formula & space group & system & theory & remark & result & measured \\
\hline
Mg8PdAu2 intermetallic & Immm & - & r2SCAN & - & density of states within about 0.4 eV of the Fermi energy 0.317 states/eV per atom & - \\
Pd4Cu3Al2 intermetallic & P-3m1 & (10-11) slab, slab thickness = 9.9 Å & r2SCAN+SOC & - & work function Φ 4.43 eV & - \\
nickel zinc oxide Ni4ZnO5 & C2/m & (100) slab, slab thickness = 8.5 Å & PBEsol & not the ground state; doubtful & spin polarisation of the electronic states near the Fermi level -16.21 %; largest local magnetic moment (spin contribution) 1.018 Bohr magnetons & - \\
Ga3Al2B3P8 & P222 & - & MACE-MPA-0 (machine-learned potential) & - & G_Hill 43.46 GPa; Young's modulus (Voigt–Reuss–Hill average) 111.5 GPa; Poisson's ratio (Hill) 0.282; Vickers hardness (empirical model) 6.563 GPa; speed of sound (longitudinal, polycrystalline) 6.588 km/s; polycrystalline transverse sound velocity 3.627 km/s & - \\
SrAu2Ga2Sn intermetallic & P-3m1 & (11-20) slab, slab thickness = 6.8 Å & PBEsol & - & density of states within about 0.2 eV of the Fermi energy 0.539 states/eV per atom & - \\
lithium barium ruthenium oxide LiBa3Ru2O9 & P-3m1 & neutral O monovacancy (V_O) (next to 2 Ru), 30 atoms per supercell & r2SCAN & - & density of states within about 0.4 eV of the Fermi energy 0.590 states/eV per atom & - \\
magnesium rhodium gallium boride Mg2Rh5GaB2 & P4/mbm & - & MS-PBEl & - & density of states within about 0.4 eV of the Fermi energy 0.263 states/eV per atom & - \\
pyrite-type PbO2(001) surface & Pa-3 & slab thickness = 8.1 Å & HSE06 & - & calculated band gap 1.37 eV & bulk PbO2 (β, P42/mnm): optical gap = 1.7 eV \\
Sb2SnSe5 & P1 & - & r2SCAN+D3(BJ) & doubtful & hole conductivity effective mass (directional harmonic mean) 1.110 m₀ & - \\
hafnium zirconium cobalt silicide HfZrCoSi2 & I-4m2 & (100) slab, slab thickness = 5.7 Å & r2SCAN & doubtful & work function Φ 3.94 eV & - \\
calcium platinum rhodium germanide Ca3Pt2Rh2Ge4 & Immm & - & r2SCAN & - & density of states within about 0.4 eV of the Fermi energy 0.376 states/eV per atom & - \\
AuAg4In intermetallic & P3m1 & (11-20) slab, slab thickness = 4.4 Å & HSE06 & doubtful & density of states within about 0.2 eV of the Fermi energy 0.294 states/eV per atom & - \\